Calculated properties

With DFT-PBEsol, we obtain for the neodymium gallium antimonide NdGa₂Sb (space group P4/mmm, #123) a formation energy of -0.62 eV/atom.
With DFT (r2SCAN), we obtain for NbWB4 (space group R3m) (1 + 1 superlattice) a formation energy of -0.52 eV/atom.
With MS0, we obtain for Y3ZrRh4 (space group P4/mmm) (remark: doubtful: it includes the strain energy of another functional's geometry) a formation energy of -0.86 eV/atom.
With RPA@PBEsol, we obtain for intermetallic TiFe₂Al (space group P4/mmm, #123) (remark: doubtful: it includes the strain energy of another functional's geometry) a formation energy of -0.33 eV/atom.
With rev-vdW-DF2, we obtain for sudovikovite (platinum diselenide) a formation energy of -0.38 eV/atom.
With rMS-RPBEl, we obtain for intermetallic RuPtCuAl₃ (space group Cmmm, #65) (2:2 superlattice) (remark: doubtful: it includes the strain energy of another functional's geometry) a formation energy of -0.72 eV/atom.
With DFT-PBEsol, we obtain for NaAgCdSeS (space group P3m1, #156) (1:1 superlattice) a formation energy of -0.57 eV/atom.
With DFT (r2SCAN), we obtain for Cs₂BiSbTe₄ (space group Pm, #6) (2:2 superlattice) a formation energy of -0.67 eV/atom.